DFT results

Calculations on CdMg2S2Se in Cmc21, orthorhombic with mTASK yield an electron band mass of 0.38 mₑ.

With GGA-PBEsol, we obtain for NbK2RbO4 in I-42m, tetragonal an electron band mass of 0.60 mₑ.

With r2SCAN meta-GGA, we obtain for Cs2NH5 in Cm an electron band mass of 0.94 mₑ.

Calculations on a two-dimensional (2D) nanosheet of ordered HfS1.4Se0.6 in Cm, monoclinic (1 layer thick) with r²SCAN+D3(BJ) (remark: doubtful) yield an electron band mass of 0.43 mₑ.

With GLLB-SC, we obtain for a sheet of Janus SnSSe in P3m1 (1 layer) an electron band mass of 0.36 mₑ.

With r2SCAN meta-GGA, we obtain for ZnCaPH in R-3m, rhombohedral an electron band mass of 0.43 mₑ.

With r2SCAN meta-GGA, we obtain for GaAlS3 in R3c (remark: doubtful) an electron band mass of 0.50 mₑ.

With GGA-PBEsol, we obtain for ordered Cs0.5Rb1.5CdSnTe4 in P222, orthorhombic an electron band mass of 0.31 mₑ.

Calculations on Ag6AsPO6 in R3, rhombohedral with WC yield an electron band mass of 0.98 mₑ.

Calculations on PbCs2Cl2At2 in I4/mmm, tetragonal with DFT-LDA yield an electron band mass of 0.30 mₑ.

With r²SCAN+D3(BJ), we obtain for Ag2N2C2SO in Pm, monoclinic an electron band mass of 0.69 mₑ.

Calculations on GaCuZn2S4 in I-42m, tetragonal with GGA-PBEsol yield an electron band mass of 0.15 mₑ.

Calculations on K2Sr2STe2 in Immm with BEEF-vdW yield an electron band mass of 0.27 mₑ.

Calculations on PbMgSSe in C2/m, monoclinic with HSE06 hybrid DFT (remark: doubtful) yield an electron band mass of 0.30 mₑ.

Calculations on Ba2SiTeS3 in Cc with SCAN yield an electron band mass of 1.00 mₑ.

With SCAN+rVV10, we obtain for ordered Sc0.6Ga0.2Al0.2N in Imm2, orthorhombic an electron band mass of 0.37 mₑ.

With rVV10, we obtain for a two-dimensional (2D) nanosheet of InAt3 in C2/m, monoclinic (2L) an electron band mass of 0.77 mₑ.

Calculations on Pb4MgS4Se in Imm2, orthorhombic with revTPSS yield an electron band mass of 0.21 mₑ.

With r²SCAN+D3(BJ), we obtain for ordered InSe0.75S0.25 in P1, triclinic an electron band mass of 0.27 mₑ.

Calculations on ordered Al0.5In0.25Ga0.25Te0.25Se0.75 in Pm, monoclinic with r²SCAN+D3(BJ) (remark: doubtful) yield an electron band mass of 0.37 mₑ.

With GGA-PBEsol, we obtain for In4Al4PNAs6 in I-42m (remark: doubtful: the gap is so narrow that the bands may be inverted) an electron band mass of 0.04 mₑ.

With BEEF-vdW, we obtain for ordered Al0.75Ga0.25SI in Cm, monoclinic an electron band mass of 0.56 mₑ.

Calculations on RbTlI2 in R-3m with GGA-PBEsol (remark: doubtful: it relaxed to a cell whose proportions differ from the given one's by over 8%) yield an electron band mass of 0.40 mₑ.

Calculations on a two-dimensional (2D) nanosheet of Ga3SeS2 in Cm, monoclinic (1 layer thick) with r²SCAN+D3(BJ) yield an electron band mass of 0.21 mₑ.